First-principles data

We ran DFT-PBEsol on Sr4Al2Ge2AsP [Pm] and found that its heat of formation is -0.71 eV/atom. We ran vdW-DF2 on Ba2Ag4Zn3Ga [P-4m2] and found that its electronic density of states near the Fermi level (within about 0.4 eV) is 0.532 states/eV per atom.